{"compound": "thermal ALD of W on W(110) from WBr5, then (CH3)3CNH2", "system": "doses: 10 Pa for 2 s then 100 Pa for 10 s, with 5 s purges", "method": "a mean-field microkinetic model on r²SCAN+rVV10//rev-vdW-DF2 (worse than guessing on published processes)", "remark": "this model missed its lab check; no growth of W; that may be false, as this functional puts deposition too far uphill", "net W growth per cycle (100 °C) [atoms/nm²]": 0.00, "net W growth per cycle (200 °C) [atoms/nm²]": 0.00, "net W growth per cycle (300 °C) [atoms/nm²]": 0.00, "net W growth per cycle (400 °C) [atoms/nm²]": 0.00}